HLE16 gives monoclinic Ba₂Pd₂SeS₃ (space group C2) a mean electron mass of 0.74 electron masses.

DFT-r2SCAN predicts that rhombohedral Sr₂CaB₆O₁₂ (space group R3̄) has a mean electron mass of 0.55 electron masses.

HLE17 predicts that Mg5ZnSe3Te3 (space group P3m1) (-1.5% biaxial strain in the (11-20) plane) has a mean electron mass of 0.23 electron masses.

r2SCAN+D3(BJ) gives BiPTe3 (space group R3m) a mean electron mass of 0.14 electron masses.